Calculated properties

Hf2WS3Te3 [Cm] / vdW-DF / enthalpy of formation -1.0 eV atom⁻¹
Sr2TiNbO6 [Fm-3m], uniaxial strain ε = +1% along [110] / PBEsol / calculated density 5.498 g/cm³ / nearest-neighbor distance averaged over all atoms 2.133 Å / shortest bond length from Nb to its first coordination sphere 1.990 Å / d_max from Nb to its first coordination shell 1.998 Å / average transverse strain -0.273 %
Pb2TiSnO6 [Pmm2] / MACE-MPA-0 (machine-learned potential) (remark: without LO-TO splitting) / highest-frequency Γ mode without LO–TO splitting 680 cm^-1
MgZnCl4, nanosheet / PBE+D3 / ionisation energy 8.0 eV